We ran LAK on MgNi6As2P2 (Amm2) (remark: doubtful: it includes the strain energy of another functional's geometry) and found that its ΔH_mix relative to MgNi₆As₄ (P6̄m2) and MgNi₆P₄ (P6̄m2) is -4.765 meV atom⁻¹.